With HSE, we obtain for a B-for-Si substitution paired with H at an interstitial site in low quartz (silicon(IV) oxide) (charge -1, spin 1/2, about C1 symmetry, nucleus: O with 1 B at 1.47 Å and 1 Si at 1.58 Å, 2.35 Å from the atom with the most spin) (remark: this charge is never the stable one) a ¹⁷O principal hyperfine coupling constant (smallest in magnitude) of -0.20 MHz, an oxygen-17 hyperfine interaction tensor eigenvalue with the middle absolute value of -0.39 MHz, a principal component of A(¹⁷O) with the largest absolute value of -19.0 MHz and an A_iso^core(¹⁷O) of 4.77 MHz.
With HSE, we obtain for an O self-interstitial in monoclinic hafnium(IV) oxide (charge -1, spin 1/2, about C1 symmetry, nucleus: O with 2 O at 2.03 to 2.30 Å and 3 Hf at 2.10 to 2.35 Å, part of the defect and with the most spin) (remark: this charge is never the stable one) a ¹⁷O principal hyperfine coupling constant (smallest in magnitude) of 41.7 MHz, an oxygen-17 hyperfine interaction tensor eigenvalue with the middle absolute value of 42.6 MHz, a principal component of A(¹⁷O) with the largest absolute value of -251 MHz and an A_iso^core(¹⁷O) of 85.1 MHz.
With HSE, we obtain for a C-for-Al substitution paired with H at an interstitial site in corundum (aluminum(III) oxide) (charge -1, spin 1/2, about C1 symmetry, nucleus: O with 1 C at 1.42 Å and 3 Al at 1.93 to 2.02 Å, 1.42 Å from the atom with the most spin) (remark: this charge is never the stable one) a ¹⁷O principal hyperfine coupling constant (smallest in magnitude) of -12.1 MHz, an oxygen-17 hyperfine interaction tensor eigenvalue with the middle absolute value of -14.3 MHz, a principal component of A(¹⁷O) with the largest absolute value of -47.7 MHz and an A_iso^core(¹⁷O) of 6.67 MHz.
Calculations on Ge on Zr's site in monoclinic ZrO2 (P21/c) (charge -1, spin 1/2, about C1 symmetry, nucleus: O with 1 Ge at 1.84 Å and 2 Zr at 2.10 to 2.17 Å, 1.84 Å from the atom with the most spin) with HSE (remark: this charge is never the stable one) yield a ¹⁷O principal hyperfine coupling constant (smallest in magnitude) of -49.8 MHz, an oxygen-17 hyperfine interaction tensor eigenvalue with the middle absolute value of -50.4 MHz, a principal component of A(¹⁷O) with the largest absolute value of -89.2 MHz and an A_iso^core(¹⁷O) of 9.77 MHz.
Calculations on a F-for-O substitution paired with F at an interstitial site in indium gallium zinc oxide (InGaZnO4) (P2/m) (Ga and Zn ordered in rows, charge +1, spin 1/2, on the O site with 2 Ga and 2 Zn at a mean 1.99 Å, about C1 symmetry, nucleus: O with 1 Ga at 1.81 Å and 2 Zn at 2.11 to 2.13 Å, with the most spin) with HSE yield a ¹⁷O principal hyperfine coupling constant (smallest in magnitude) of 29.0 MHz, an oxygen-17 hyperfine interaction tensor eigenvalue with the middle absolute value of 29.9 MHz, a principal component of A(¹⁷O) with the largest absolute value of -208 MHz and an A_iso^core(¹⁷O) of 68.8 MHz.
Calculations on a Cu-for-Zn substitution paired with an O vacancy in zinc monoxide (ZnO) (charge +2, spin 1/2, about Cs symmetry, nucleus: O with 4 Zn at 1.97 to 1.98 Å, 5.07 Å from the atom with the most spin) with HSE yield a ¹⁷O principal hyperfine coupling constant (smallest in magnitude) of -0.73 MHz, an oxygen-17 hyperfine interaction tensor eigenvalue with the middle absolute value of -0.73 MHz, a principal component of A(¹⁷O) with the largest absolute value of -2.93 MHz and an A_iso^core(¹⁷O) of 0.54 MHz.